According to ωB97M(2)//PBE0-D3(BJ), the gas-phase reaction SiF3(NMe2) → SiF2(NMe2) + F has a bond dissociation enthalpy at 298 K of 674.5 kJ/mol.
At the r2SCAN-D4//PBE0-D3(BJ) level, the gas-phase reaction Zn(SiH3)Cl → Zn(SiH3) + Cl shows a bond dissociation enthalpy at 298 K of 449.1 kJ/mol.
At the ωB97M-V//PBE0-D3(BJ) level, the gas-phase reaction Sn(NH2)(NMe2)3 → Sn(NH2)(NMe2)2 + NMe2 (remark: not checked against measurements) shows a bond dissociation enthalpy at 298 K of 240.0 kJ/mol, a Gibbs energy of reaction at 298 K and 1 bar of 181 kJ/mol, a Gibbs energy of reaction at 500 K and 1 bar of 140 kJ/mol and a Gibbs energy of reaction at 700 K and 1 bar of 98 kJ/mol.
According to CCSD(T)//PBE0-D3(BJ), the gas-phase reaction RhCl2 → RhCl + Cl (remark: not checked against measurements; spin-orbit coupling is treated only roughly; the program warned about an electronic state) has a bond dissociation enthalpy at 298 K of 263.6 kJ/mol.
According to ωB97M(2)//PBE0-D3(BJ), the gas-phase reaction MoBr → Mo + Br has a bond dissociation enthalpy at 298 K of 318.5 kJ/mol.
According to PBE0-D3(BJ), the gas-phase reaction MgCl(hmds) → MgCl + hmds (hmds: bis(trimethylsilyl)amido) (remark: not checked against measurements) has a bond dissociation enthalpy at 298 K of 379.1 kJ/mol and a reaction entropy at 298 K and 1 bar of 166 J/(mol K).
At the ωB97M-V//PBE0-D3(BJ) level, the gas-phase reaction ZrMe2 → ZrMe + Me (remark: not checked against measurements; spin-contaminated; a ground state's spin is unsure) shows a bond dissociation enthalpy at 298 K of 291.4 kJ/mol, a Gibbs energy of reaction at 298 K and 1 bar of 251 kJ/mol, a Gibbs energy of reaction at 500 K and 1 bar of 223 kJ/mol and a Gibbs energy of reaction at 700 K and 1 bar of 195 kJ/mol.
At the ωB97M(2)//PBE0-D3(BJ) level, the gas-phase reaction GaH2(NEt2) → GaH2 + NEt2 (remark: not checked against measurements) shows a bond dissociation enthalpy at 298 K of 342.2 kJ/mol.
According to PBE0-D3(BJ), the gas-phase reaction Co(allyl)(CO)3 → Co(allyl)(CO)2 + CO (remark: this method missed its lab check) has a bond dissociation enthalpy at 298 K of 103.1 kJ/mol and a reaction entropy at 298 K and 1 bar of 154 J/(mol K).
At the r2SCAN-D4//PBE0-D3(BJ) level, the gas-phase reaction Hf(NMe2)4(NHMe2) → Hf(NMe2)4 + HNMe2 (remark: not checked against measurements) shows a bond dissociation enthalpy at 298 K of 54.8 kJ/mol.
At the PBE0-D3(BJ) level, the gas-phase reaction InF(OH)2 → InF(OH) + OH (remark: not checked against measurements) shows a bond dissociation enthalpy at 298 K of 325.9 kJ/mol and a reaction entropy at 298 K and 1 bar of 156 J/(mol K).
According to ωB97M-V//PBE0-D3(BJ), the gas-phase reaction SiI(NMe2)3 → SiI(NMe2)2 + NMe2 (remark: not checked against measurements) has a bond dissociation enthalpy at 298 K of 404.7 kJ/mol, a Gibbs energy of reaction at 298 K and 1 bar of 344 kJ/mol, a Gibbs energy of reaction at 500 K and 1 bar of 301 kJ/mol and a Gibbs energy of reaction at 700 K and 1 bar of 260 kJ/mol.